Calculated properties

1. reaction 1/2 [Cu(Me-amd)]2(g) + 1/2 B2H6(g) → Cu(s) + BH2N(C(CH3)(NCH3))(CH3)(g) + 1/2 H2(g), Me-amd: N,N'-dimethylacetamidinate: optB88-vdW//rev-vdW-DF2 (remark: this method missed its lab check, putting depositions too far uphill) electronic reaction energy -1.06 eV, reaction free energy with each gas at 1 bar (200 °C) -1.50 eV, reaction free energy with each gas at 1 bar (300 °C) -1.58 eV, reaction free energy with each gas at 1 bar (400 °C) -1.66 eV